First-principles data

Task: estimate the LAK on r2SCAN geometries result for an In atom (neighbours O at 2.06, 2.13, 2.18, 2.19, 2.26 and 2.46 Å; nearest metal Zn at 2.97 Å; 5.59 Å from the defect) at an O vacancy (charge +1; the missing O was bonded to 2 In and 1 Ga; nearest metals In at 1.9 Å, In at 2.0 Å, Ga at 2.1 Å, Ga at 2.9 Å and In at 3.5 Å) in low-density a-InGaZnO4 model with ρ = 5.24 g·cm⁻³ (remark: not checked against measurements; a learned potential made the glass; the isotropic part lacks core polarization; this form is never the stable one in HSE06).
Answer: isotropic ¹¹⁵In hyperfine coupling 86.0 MHz, principal ¹¹⁵In hyperfine value (smallest in size) 83.0 MHz, principal ¹¹⁵In hyperfine value (middle in size) 83.0 MHz and principal ¹¹⁵In hyperfine value (largest in size) 93.0 MHz